{"compound": "lanthanum vanadium silicide LaVSi3", "space_group": "P63/mmc, No. 194", "method": "r2SCAN", "mean Bader basin volume (La) [Å³]": 20.0, "mean Bader basin volume (V) [Å³]": 11.7, "mean Bader basin volume (Si) [Å³]": 19.9}
{"compound": "Y2Cu7 intermetallic", "space_group": "R-3m, No. 166", "method": "r2SCAN", "states at the Fermi level [per eV per atom]": 0.62}
{"compound": "rubidium copper zirconium telluride RbCuZrTe3", "space_group": "P21/m, No. 11", "method": "r2SCAN+rVV10", "mean Bader basin volume (Rb) [Å³]": 28.6, "mean Bader basin volume (Cu) [Å³]": 15.4, "mean Bader basin volume (Zr) [Å³]": 15.0, "mean Bader basin volume (Te) [Å³]": 42.2}
{"compound": "Cd2OSe", "space_group": "I-42d, No. 122", "method": "r2SCAN", "elastic constant (C11) [GPa]": 85.6, "elastic constant (C12) [GPa]": 69.3, "elastic constant (C13) [GPa]": 70.4, "elastic constant (C33) [GPa]": 85.1, "elastic constant (C44) [GPa]": 28.3, "elastic constant (C66) [GPa]": 18.1}
{"compound": "manganese chromium niobium oxide Mn3Cr3Nb2O16", "space_group": "P1, No. 1", "method": "r2SCAN+U", "hole mass (at 10° from the normal to the bc plane) [m_e]": 4.5, "hole mass (at 17° from b) [m_e]": 7.5, "hole mass (at 20° from c) [m_e]": 8.8}
{"compound": "vanadocene (C10H10V)", "method": "r2SCAN+rVV10 shifted to the HSE06 gap", "refractive index at long wavelengths": 1.77, "electronic permittivity": 3.15, "refractive index at 589 nm": 1.81, "birefringence at long wavelengths": 0.009, "birefringence at 589 nm": 0.013, "Abbe number": 32}
{"compound": "Nb2FeRuSb2", "space_group": "Pm", "method": "r2SCAN", "gap slope with pressure [meV/GPa]": -2.5, "calculated gap slope with log volume [eV]": 0.45, "calculated least direct gap slope with log volume [eV]": 0.45, "hydrostatic bulk modulus [GPa]": 179}
{"compound": "Zr3TiZn8 intermetallic", "space_group": "P3m1, No. 156", "method": "r2SCAN", "field gradient Vzz (Ti) [×10²¹ V/m²]": -0.15, "field gradient's asymmetry (Ti)": 0.00, "quadrupole coupling size (Ti) [MHz]": 0.908, "highest NQR line (Ti) [MHz]": 0.195}